Calculated properties

Compound & Symmetry & System & Functional & Density of states within about 0.2 eV of the Fermi energy [states/eV per atom] & E$_{strain}$ [meV/atom] & σ (uniaxial, tension positive) [GPa] \\
\hline
monoclinic ordered PtSi$_{0.75}$Ge$_{0.25}$ & #6 & -3% uniaxial strain along [001], other dimensions held & HISS+SOC & 0.185 & 13.93 & -10.38 \\